Calculated properties

DFT (r2SCAN) predicts that boron arsenide (space group F-43m, cubic) (uniaxial tension along [100] superimposed on a constant hydrostatic pressure of 4 GPa, other stress components relaxed, stress and strain relative to the hydrostatic state) has a strain enthalpy (at 15% tensile strain) of 244.2 meV/atom, a strain enthalpy (at 17.5% tensile strain) of 327.0 meV/atom, a strain enthalpy (at 20% tensile strain) of 419.4 meV/atom, a strain enthalpy (at 22.5% tensile strain) of 520.2 meV/atom, a strain enthalpy (at 25% tensile strain) of 627.6 meV/atom and a strain enthalpy (at 27.5% tensile strain) of 739.6 meV/atom.